Simulation summary

Calculations on a 2D slab of Sb₆STe₈ in C2/m, monoclinic (2 layers) with PBE+D3(BJ) (remark: doubtful) yield a hole effective mass (harmonic mean over directions) of 0.218 m_e.
Calculations on YInGa₄Al₂N₈ in Pm, monoclinic with PBE yield a hole effective mass (harmonic mean over directions) of 0.866 m_e.
Calculations on a 2D slab of ordered W₀.₅Mo₀.₅Se₂ in Pmma, orthorhombic (2 layers) with r2SCAN+rVV10 yield a hole effective mass (harmonic mean over directions) of 1.190 m_e.
With r2SCAN+D3(BJ), we obtain for GaS in P-6m2 a hole effective mass (harmonic mean over directions) of 0.476 m_e.
Calculations on a 2D slab of 2H-WSSe in P6₃mc, hexagonal (1 layer) with PBE yield a hole effective mass (harmonic mean over directions) of 0.458 m_e.
Calculations on pyrite-type MgTe₂ with PBEsol yield a hole effective mass (harmonic mean over directions) of 0.590 m_e.
With optB88-vdW, we obtain for ordered W₀.₅Mo₀.₅SSe in Cm, monoclinic a hole effective mass (harmonic mean over directions) of 0.861 m_e.
With revTPSS, we obtain for a 2D slab of rhombohedral BiI₃ (1 layer) a hole effective mass (harmonic mean over directions) of 1.632 m_e.
With PBE, we obtain for ordered Be₂Zn₃Se₀.₅S₁.₅Te₃ in Pm, monoclinic a hole effective mass (harmonic mean over directions) of 0.277 m_e and a Be₂Zn₃Se₂Te₃–Be₂Zn₃S₂Te₃ mixing energy (Cm endmembers as reference) of -3.866 meV per atom.
With LDA, we obtain for GaAl₅AsP₅ in Pmm2, orthorhombic a hole effective mass (harmonic mean over directions) of 0.317 m_e.
With PBE, we obtain for YGa₂Sc₉N₁₂ in C2/m, monoclinic a hole effective mass (harmonic mean over directions) of 0.348 m_e and an YSc₃N₄–GaSc₃N₄ mixing energy (Cmmm endmembers as reference) of 11.75 meV per atom.
Calculations on ordered In₀.₂Ga₀.₈P in Imm2, orthorhombic with PBE yield a hole effective mass (harmonic mean over directions) of 0.195 m_e, a G_H of 46.04 GPa and a Young's modulus E in the Hill approximation of 113.8 GPa.
Calculations on Al5As4Sb in I-4m2 with r2SCAN (remark: doubtful) yield a hole effective mass (harmonic mean over directions) of 0.276 m_e.
With PBEsol+D3, we obtain for ordered AlAs₀.₇₅P₀.₂₅ in P4̄3m, cubic a hole effective mass (harmonic mean over directions) of 0.257 m_e and an AlAs–AlP mixing energy (F4̄3m endmembers as reference) of 5.012 meV per atom.
Calculations on ordered Zn₀.₅Cd₀.₅Si₀.₅Ge₀.₅O₃ in R3, rhombohedral with PBE yield a hole effective mass (harmonic mean over directions) of 1.913 m_e.
Calculations on Cd8Zn3HgS2Se10 in P1 with r2SCAN yield a hole effective mass (harmonic mean over directions) of 0.273 m_e and a Cd₄Hg₂SSe₅–Cd₄Zn₂SSe₅ mixing energy (Cm endmembers as reference) of -0.426 meV per atom.
With PBE, we obtain for InGa3P4 in Cm a hole effective mass (harmonic mean over directions) of 0.214 m_e.
Calculations on Pb4S2SeTe in R3m with BLYP (remark: doubtful) yield a hole effective mass (harmonic mean over directions) of 0.150 m_e.
With PBE, we obtain for Li₂CdSiO₄ in C222₁, orthorhombic (remark: doubtful) a hole effective mass (harmonic mean over directions) of 2.735 m_e.
Calculations on ordered Sb₂S₁.₅Te₁.₅ in Cm, monoclinic with revPBE+D3 yield a hole effective mass (harmonic mean over directions) of 0.136 m_e.
Calculations on Hf2GeSiO8 in C2/m with r2SCAN yield a hole effective mass (harmonic mean over directions) of 1.699 m_e.
With PBEsol, we obtain for a sheet of BN in P-6m2 (4 layers) a hole effective mass (harmonic mean over directions) of 0.906 m_e.
Calculations on ordered TlInI₀.₇₅Cl₀.₂₅Br in I4mm, tetragonal with PBE yield a hole effective mass (harmonic mean over directions) of 0.409 m_e.
With PBEsol, we obtain for InAlO3 in R32 (remark: doubtful) a hole effective mass (harmonic mean over directions) of 1.716 m_e.